Calculated properties

## C15 ZrCo2 (Fd-3m), (100) surface
r²SCAN results
surface energy: 2.35 J/m^2

## Ac3N2 (R-3m), (01-15) surface
r²SCAN results
surface energy: 0.54 J/m^2

## Sn4RhBa (041) surface (No. 63)
r²SCAN results
vacuum work function: 3.66 eV

## Ga2NiSc (No. 63)
G₀W₀@r²SCAN results
τe at 2 eV (G₀W₀): 6.7 fs
G0W0 electron inelastic mean free path at 2 eV: 1.57 nm
G0W0 electron inelastic mean free path at 5 eV: 0.6 nm
G0W0 hole lifetime at 2 eV: 6.8 fs
inelastic mean free path (IMFP) of 2 eV holes from G₀W₀: 0.8 nm

## Sn3SrSe4 (No. 6)
r²SCAN+rVV10 results
ρ_calc: 5.69 g cm⁻³
decomposition energy ΔEd (compound minus competing phases): 31 meV atom⁻¹
cohesive energy (E_coh): 3.82 eV/atom

## PbAu3 (No. 221)
r²SCAN results
net magnetization: 0.00 μB per atom

## cubic BAs (F-43m)
GGA-PBEsol results
G: 129 GPa
Young's modulus (Y): 296 GPa
experimental value: shear modulus 128 GPa (cubic), Young's modulus 388 GPa (cubic, single crystal)

## FeTaB3 (No. 63)
r²SCAN results
net magnetization: 0.00 μB per atom

## MoYN2 (No. 62)
r²SCAN results
remark: without scattering by electrons; metallic, and in good metals electrons carry most of the heat; the lattice part leaves out scattering by electrons, so may be too high
κph,a (300 K, r2SCAN BTE): 21.26 W m⁻¹ K⁻¹
component of the lattice thermal conductivity tensor along b at room temperature (DFT-r2SCAN, BTE): 32.93 W m⁻¹ K⁻¹
lattice thermal conductivity along the c axis at room temperature (BTE, r2SCAN): 18.65 W m⁻¹ K⁻¹
isotopically pure average lattice thermal conductivity at room temperature (r2SCAN, BTE): 25.70 W m⁻¹ K⁻¹
largest principal value of the r2SCAN BTE lattice thermal conductivity tensor at room temperature: 32.93 W m⁻¹ K⁻¹

## Rh3Ni (No. 194)
r²SCAN results
net magnetization: 0.79 μB per atom

## V2Hf2C3 (No. 12)
HSE06, intrinsic part, bands filled at 300 K results
spin Hall conductivity (HSE06): -319 ħ/e S/cm
σSH (HSE06, spin ∥ spin current): 99 ħ/e S/cm

## Ga2Fe6B (No. 189)
r²SCAN results
max. atomic moment: 2.71 μ_B
magnetization: 1.68 T
magnitude of the spin polarization at the Fermi level: 71 %
lowest energy among non-FM spin configurations, referenced to FM: 42 meV per magnetic atom

## In3ZnSc4 (No. 123)
r²SCAN results
net magnetization: 0.00 μB per atom

## Sc4SnS2 (Cmcm)
r²SCAN results
ρ_calc: 4.19 g cm⁻³
decomposition energy ΔEd (compound minus competing phases): 19 meV atom⁻¹
cohesive energy (E_coh): 5.09 eV/atom
DOS at the Fermi level: 0.61 per eV per atom

## GaZnAgTe3 (No. 122), temperature: 300
r²SCAN+rVV10 results
lattice thermal conductivity along the c axis at room temperature (BTE, r2SCAN): 2.06 W m⁻¹ K⁻¹

## PbCu2CdTe2S2 (C2)
r²SCAN+rVV10 results
net magnetization: 0.00 μB per atom

## ZnIrHf (No. 63)
Meep, on r²SCAN results
extinction ratio of the wire grid at 248 nm: 33.4 dB
WGP transmittance at 248 nm: 45 %

## ordered HgTe0.8Se0.2 (No. 82)
r²SCAN+rVV10 results
G: 13 GPa
Young's modulus (Y): 36 GPa

## zinc blende BeS
Boltzmann equation in r²SCAN results
fractional contribution of intermode tunnelling to κph at room temperature from the phonon Boltzmann equation in r2SCAN: 0.50 %
anisotropy factor κ_lat(max)/κ_lat(min) at room temperature from the BTE with the r2SCAN meta-GGA: 1.00
r2SCAN phonon thermal conductivity κph in the direction of poorest heat conduction at room temperature: 149.8 W m⁻¹ K⁻¹
⟨Γ/ω⟩ (phonon BTE, r2SCAN, 300 K): 0.31 %
Tr(κL)/3 at room temperature from DFT (r2SCAN) and the Boltzmann transport equation: 149.78 W m⁻¹ K⁻¹

## HfBa2O4 (No. 139)
DD-r²SCANH with spin-orbit coupling results
calculated Eg: 5.80 eV

## TeSe5 (No. 5)
HSE results
calculated smallest direct band-gap energy Eg,dir: 1.49 eV

## monoclinic Y2O3 (C2/m)
PBE0 results
ion-clamped dielectric constant: 3.81
min. optical phonon freq. (Γ point): 92 1/cm
maximum zone-center phonon frequency with LO-TO splitting: 653 1/cm
experimental value: Y2O3 (Ia-3): electronic permittivity 3.7 (from n squared)

## Mg3Se2S (No. 9)
r²SCAN+rVV10 results
ρ_calc: 2.93 g cm⁻³
decomposition energy ΔEd (compound minus competing phases): 39 meV atom⁻¹
cohesive energy (E_coh): 3.83 eV/atom

## ordered In0.5Al0.5Te (310) surface (No. 140)
r²SCAN results
surface energy: 0.20 J/m^2